Formula	Symmetry	System	Method	Remark	Result	measured
Re2Al	I4/mmm	-	DFT (PBEsol)	-	D(E) averaged from about 0.2 eV below to about 0.2 eV above E$_F$ 0.448 states/eV per atom; ⟨v$_F$⟩ 4.881 10⁵ m/s	-
AlSb	-	+3% biaxial strain in the (110) plane, other dimensions held	mBJ	doubtful	CBM effective mass 0.10 m_e	unstrained AlSb (F-43m): electron mass = 0.3 m_e (approximate)